Computed values

Compound  Symmetry  Case  Functional  Remark  Specific surface energy [J m-2]
Sr2O4(112) surface  Cm  -  r2SCAN meta-GGA  may be polar  0.61
Sr2Al2SiO7  P21  (11-1) surface  r2SCAN meta-GGA  -  1.35
K8MnGa7O16(OH)4  P1  (001) surface, no spin  r2SCAN meta-GGA  perhaps lowered by a distortion  0.10
In2Ge2Te(118) surface  I4_1/amd  -  r2SCAN+rVV10  -  0.64
TiMnO4(021) surface  Pmn2_1  -  r2SCAN+U  may be polar  1.13
CrAlO2(11-20) surface  R-3m  -  r2SCAN meta-GGA  -  1.58
Mg2Co  Fm-3m  (110) surface  r2SCAN meta-GGA  -  0.19
CdTeO2F2(332) surface  I4_1md  -  r2SCAN meta-GGA  -  0.41